{"compound": "gas-phase dissociative electron attachment e⁻ + CoCp(C2Me2) → Co(C2Me2) + Cp⁻", "system": "C2Me2: 2-butyne", "method": "r2SCAN-D4//ωB97X-D3(BJ)", "remark": "not checked against measurements; a ground state's spin is unsure", "thermochemical threshold Eth(0 K) [eV]": 2.44}